Calculated properties

At the vdW-DF-C09 level, Li2PdH2 (I4/mmm) shows a density of states within about 0.2 eV of the Fermi level of 0.084 states/eV per atom.

According to DFT (PBE), AgOsCa2O6 (Fm-3m) has a density of states within about 0.2 eV of the Fermi level of 0.762 states/eV per atom and a spin polarisation near the Fermi level of 65.73 %.

At the DFT (r2SCAN) level, RuPd2Co3Si3 (Amm2) (under +1.5% shear between [001] and [100]) shows a density of states within about 0.2 eV of the Fermi level of 0.469 states/eV per atom, a spin polarisation near the Fermi level of -18.68 % and a largest spin moment on one atom of 1.411 μB.

According to AM05, TaTiCN (R3m) has a density of states within about 0.2 eV of the Fermi level of 0.325 states/eV per atom and a mean Fermi velocity of 6.784 10⁵ m/s.

At the DFT (PBEsol) level, NiSi (Pmmn) (-2.4% isotropic strain within the (100) plane) shows a density of states within about 0.2 eV of the Fermi level of 0.280 states/eV per atom, a mean Fermi velocity of 5.699 10⁵ m/s, an energy relative to the unstrained cell of 6.822 meV/atom and a mean in-plane stress, positive in tension of -3.621 GPa.

At the PBE+rVV10L level, Mn2CuAl (Pmmm) (under +0.75% shear between [010] and [100]) shows a density of states within about 0.2 eV of the Fermi level of 0.793 states/eV per atom, a mean Fermi velocity of 3.188 10⁵ m/s, a spin polarisation near the Fermi level of -35.27 % and a largest spin moment on one atom of 2.640 μB.

At the RPBE level, TaMoCo6 (P4/mmm) shows a density of states within about 0.2 eV of the Fermi level of 0.848 states/eV per atom, a spin polarisation near the Fermi level of 2.77 % and a largest spin moment on one atom of 0.373 μB.

According to DFT (r2SCAN), KAlZr2O6 (Fm-3m) has a density of states within about 0.2 eV of the Fermi level of 0.437 states/eV per atom and an energy relative to the Amm2 structure of 640.9 meV/atom.

At the optB88-vdW level, B2 TiRu (Pm-3m) shows a density of states within about 0.2 eV of the Fermi level of 0.268 states/eV per atom, a mean Fermi velocity of 6.983 10⁵ m/s, a shear modulus (Hill average) of 106.9 GPa, a Young's modulus (Hill average) of 276.2 GPa, an elastic constant C11 of 419.1 GPa and an elastic constant C12 of 122.3 GPa.

At the WC level, Ru2GeSi (P4/mmm) shows a density of states within about 0.2 eV of the Fermi level of 0.172 states/eV per atom and a mean Fermi velocity of 8.039 10⁵ m/s.

According to DFT (r2SCAN), CaF2-type CoSi2 (-1.6% isotropic strain within the (001) plane) has a density of states within about 0.2 eV of the Fermi level of 0.319 states/eV per atom, a mean Fermi velocity of 7.838 10⁵ m/s, an energy relative to the unstrained cell of 4.195 meV/atom and a mean in-plane stress, positive in tension of -3.454 GPa.

According to vdW-DF2, YNi2Si2 (I4/mmm) has a density of states within about 0.2 eV of the Fermi level of 0.593 states/eV per atom.

According to DFT (PBEsol), TaTiNb2Cu4 (P4mm) has a density of states within about 0.2 eV of the Fermi level of 0.796 states/eV per atom.

According to DFT (r2SCAN), a sheet of TaWSe4 (+4.8% uniaxial strain along the shortest lattice vector) has a density of states within about 0.2 eV of the Fermi level of 0.408 states/eV per atom.

According to DFT (r2SCAN), CaCdSn (P-62m) has a density of states within about 0.2 eV of the Fermi level of 0.089 states/eV per atom.

At the DFT (PBEsol) level, rhombohedral Bi (-1% isotropic strain within the (0001) plane) shows a density of states within about 0.2 eV of the Fermi level of 0.105 states/eV per atom, an energy relative to the unstrained cell of 1.636 meV/atom and a mean in-plane stress, positive in tension of -0.755 GPa.

At the DFT (r2SCAN) level, Mn2CoAuGe2 (P-6m2) (remark: not the ground state) shows a density of states within about 0.2 eV of the Fermi level of 0.527 states/eV per atom, a spin polarisation near the Fermi level of -30.78 % and a largest spin moment on one atom of 3.699 μB.

According to DFT (PBEsol), As (Pm-3m) has a density of states within about 0.2 eV of the Fermi level of 0.400 states/eV per atom and a mean Fermi velocity of 16.65 10⁵ m/s.

According to DFT (PBEsol), Cs2NiAuF6 (Fm-3m) (remark: doubtful) has a density of states within about 0.2 eV of the Fermi level of 0.292 states/eV per atom and a spin polarisation near the Fermi level of 8.95 %.

According to DFT (PBEsol), FeCo3 (P4/mmm) has a density of states within about 0.2 eV of the Fermi level of 1.065 states/eV per atom, a mean Fermi velocity of 3.265 10⁵ m/s, a spin polarisation near the Fermi level of -58.45 % and a largest spin moment on one atom of 2.422 μB.

At the DFT (PBE) level, a sheet of HfSTe (biaxially strained in plane by -1%) shows a density of states within about 0.2 eV of the Fermi level of 0.226 states/eV per atom, an energy relative to the unstrained cell of 2.241 meV/atom and a mean in-plane stress, positive in tension of -0.778 N/m.

According to DFT (PBE), L12 Ni3Fe has a density of states within about 0.2 eV of the Fermi level of 0.731 states/eV per atom, a spin polarisation near the Fermi level of -57.71 % and a largest spin moment on one atom of 2.826 μB. In the lab, it shows an ordered moment of 3 μB (for Fe, ordered alloy, approximate value, neutron scattering).

According to DFT (PBEsol), CoNiTe2 (P-3m1) (-1% uniaxial strain along [0001]) has a density of states within about 0.2 eV of the Fermi level of 0.792 states/eV per atom, a mean Fermi velocity of 3.376 10⁵ m/s, an energy relative to the unstrained cell of 0.828 meV/atom and a uniaxial stress, positive in tension of -1.444 GPa.

According to LDA (VWN)+SOC, LiBi (P4/mmm) (+2.4% uniaxial deformation along [100]) has a density of states within about 0.2 eV of the Fermi level of 0.329 states/eV per atom and a mean Fermi velocity of 11.22 10⁵ m/s.